Calculated properties

hybrid DFT (HSE06) predicts that the (110) surface plane of MgHfPtPd (F-43m, No. 216) (11.4-Å-thick slab) has a vacuum work function of 4.06 eV.

DFT (r2SCAN) predicts that the (11-20) surface plane of Mg6Pd2Zn (P-3m1, No. 164) (9.2-Å-thick slab) has a vacuum work function of 3.90 eV.

DFT (PBEsol) gives the (11-20) surface plane of FePtPdNi (R3m, No. 160) (5.3-Å-thick slab) a vacuum work function of 4.86 eV.

PBEsol+SOC gives a (010) film of Ir2Pt (about 12 Å thick) a vacuum work function of 5.68 eV.

DFT (PBEsol) gives a (100)-cut slab of InBiS2 (film thickness ~12 Å, plane indexed on the ordered lattice, Te replacing the outermost S atoms) (remark: doubtful) a vacuum work function of 4.31 eV.

hybrid DFT (HSE06) gives the (100) surface plane of Ca3Hf2TaN6 (C2/m, No. 12) (13.9-Å-thick slab) a vacuum work function of 1.51 eV.

DFT (PBEsol) gives the (100) surface plane of Pt4Cu3Sn (I4/mmm, No. 139) (10.0-Å-thick slab) a vacuum work function of 4.98 eV.

DFT (LDA) gives the (110) surface plane of TiMnRuSn (F-43m, No. 216) (8.7-Å-thick slab) a vacuum work function of 4.63 eV.

DFT (r2SCAN) gives the (010) surface plane of MgNi5P2 (Immm, No. 71) (9.6-Å-thick slab) a vacuum work function of 4.07 eV.

DFT (r2SCAN) predicts that the (110) surface plane of La2ScZn (P4mm, No. 99) (5.0-Å-thick slab) has a vacuum work function of 3.01 eV.

HISS+SOC gives a (110)-cut slab of TaAu2Cu (ca. 8 Å thick, outermost gold exchanged for palladium) a vacuum work function of 4.27 eV.

DFT (r2SCAN) gives the (100) surface plane of YbFe4Ge2 (P4_2/mnm, No. 136) (10.6-Å-thick slab) (remark: doubtful) a vacuum work function of 4.46 eV.